DFT results

Crystal & Space group & System & Method & Remark & Result \\
\hline
low quartz (silica) & - & hydrogen–aluminum defect pair (H$_{i}$–Al$_{Si}$), spin-polarized, total moment 1 μB at charge state -1 and 0 μB at charge state -2 & r2SCAN meta-GGA & one charge is never the lowest (negative U); the pair isn't bound at some charges; such values missed their lab check & relaxation energy (charge -1, from the geometry of charge -2) 2.34 eV; relaxation energy (charge -2, from the geometry of charge -1) 2.48 eV \\
diamond cubic silicon & Fd-3m & manganese–gallium defect pair (Mn$_{i}$–Ga$_{Si}$), charge +1, spin 5/2, about C3v symmetry, nucleus: Ga with 4 Si at 2.33 to 2.49 Å and 1 Mn at 2.47 Å, part of the defect, 2.47 Å from the atom with the most spin & r2SCAN on HSE06 geometries & the isotropic part lacks core polarization; in a test radical the isotropic part was over 25% off the all-electron value & isotropic ⁶⁹Ga hyperfine coupling a -13.4 MHz; axial ⁶⁹Ga hyperfine coupling b (A∥ = a + 2b) -3.59 MHz \\
carbon at the coincidence-lattice interface of molybdenum (110) with the oxygen-terminated (0001) face of α-quartz SiO$_2$ & - & Γ = 1/1.19 atoms/nm², 17:6 interface supercell, twisted by 4.7°, SiO$_2$ lattice strained -0.9% and -4.3% & RPBE & the same calculation in r2SCAN missed its lab check; an idealized interface, with no sites tried inside the SiO2; the partner has distorted; the conductor would break within itself first; the fracture surfaces are metastable; the bare oxygen-rich face may have a lower form & Rice-Wang change in the work of separation per solute atom (negative if embrittling) (solute on the Mo fracture surface) -0.43 eV \\
the gas-phase protolysis Pt(CH3)2(cod) + H2O2 → Pt(CH3)(OOH)(cod) + CH4 & - & cod: 1,5-cyclooctadiene & ωB97X-D3(BJ) & - & activation entropy at 298 K and 1 bar (from separated reactants, singlet path) -170.3 J/(mol K); zero-point contribution to the activation enthalpy (from separated reactants, singlet path) -6.1 kJ/mol \\
amorphous indium-gallium oxide (1:1 In:Ga) & - & O atom (bonded to 1 In and 2 Ga; 2.53 Å from the defect) at an O vacancy holding one H (charge -1; as H on metal; the missing O was bonded to 3 In and 1 Ga; nearest metals In at 1.6 Å, Ga at 1.7 Å, In at 2.4 Å, In at 2.4 Å and Ga at 3.6 Å) & r2SCAN meta-GGA & not checked against measurements; a learned potential made the glass; metals trap two of the electrons, and in HSE06 such forms are almost never as stable as charge +1; without the cell's charged background, about 0.2 eV higher per unit of positive charge; with the core hole its sign may differ & initial-state O 1s binding-energy shift (relative to its element's mean in the defect-free film) 0.50 eV; initial-state O 1s binding-energy shift (relative to the same atom without the defect) 0.06 eV \\
amorphous In-Zn oxide (In:Zn = 5:1) & - & O atom (bonded to 2 In and 2 Zn; 2.68 Å from the defect) at an O vacancy holding two H (charge +2; as one H on metal and a hydroxyl; the missing O was bonded to 3 In; nearest metals In at 2.0 Å, In at 2.1 Å, In at 2.3 Å, Zn at 3.4 Å and In at 3.6 Å) & r2SCAN meta-GGA & not checked against measurements; a learned potential made the glass; without the cell's charged background, about 0.2 eV higher per unit of positive charge; with the core hole its sign may differ & initial-state O 1s binding-energy shift (relative to its element's mean in the defect-free film) -0.02 eV; initial-state O 1s binding-energy shift (relative to the same atom without the defect) 0.11 eV \\
amorphous In-Ga-Zn oxide (In:Ga:Zn = 1:2:1) & - & O atom (neighbours Ga at 1.92 Å (which has 5 O), Zn at 1.96 Å (4 O), Zn at 2.08 Å (4 O), In at 2.11 Å (6 O)), defect-free, quenched sample 8, rearranged to a lower form, 1 eV broadening, energy scale calibrated to ZnO's measured peak & r2SCAN with half a core hole & not checked against measurements; a learned potential made the glass & peak cross-section of the O K-edge absorption (1st of 3 peaks) 1.18 Mb; peak cross-section of the O K-edge absorption (2nd of 3 peaks) 0.94 Mb; peak cross-section of the O K-edge absorption (3rd of 3 peaks) 0.46 Mb \\
isolated Nb adatom on Cu(110) & - & - & r2SCAN+rVV10 & the adatom is metastable, as it's lower once it enters or rearranges the surface; functionals disagree on its spin & energy change on exchange with a surface atom -0.586 eV \\
aqueous-phase reaction of F⁻ with SiH(SiH$_3$)$_2$-SiH$_3$ (Si cluster model) that breaks the Si-Si bond & - & plus 4 explicit H2O, etchant conc. 1 M, proceeding associatively & LC-ωPBE-D3(BJ)/SMD//B3LYP-D4 & this method missed its lab check; the change with temperature is unreliable & log10 of the Eyring rate per bond in s⁻¹ (80 °C, 1 mol/L of etchant) -7.4 \\
dangling bond on a Si atom bonded to three N, with Br added, near the interface of Si$_3$N$_4$ on the polar orientations of GaN & - & Si$_3$N$_4$/GaN interface #2 (N-polar, (000-1)), 1.0 Å on the amorphous Si$_3$N$_4$ side & TASK & one site in one model; shallow levels aren't counted; a lower structure may be missing; the passivant doesn't stay bonded at the defect; the defect moves or rebonds away from this site; a nearby site is lower; a lower state of another sort isn't counted; its rebonding leaves an atom further out short of a bond & stable charge with the Fermi level at the VBM of GaN 2 e; stable charge with the Fermi level at the CBM of GaN 0.00 e \\
gas-phase dissociative ionization e⁻ + Al(NMe2)2 → Al(NMe2) + NMe2⁺ (rearranged) + 2 e⁻ & - & - & B2GP-PLYP-D3(BJ)//ωB97X-D3(BJ) & not checked against measurements & thermochemical threshold energy at 0 K 7.74 eV \\
amorphous In-Ga-Zn oxide (In:Ga:Zn = 2:1:3) & - & H atom (of a hydroxyl; nearest O at 1.005 and 1.64 Å; its O has In at 2.20 Å (which has 5 O), Zn at 2.26 Å (5 O), In at 2.40 Å (6 O)) at interstitial H (charge +1; as a hydroxyl; nearest metals In at 2.5 Å, In at 2.6 Å, Ga at 2.6 Å, Zn at 2.7 Å and In at 2.7 Å) & HSE06 on r2SCAN geometries & such values missed their lab check, which had only other elements; a learned potential made the glass & quadrupole coupling C_Q of ²H 0.179 MHz; field-gradient asymmetry η 0.06 \\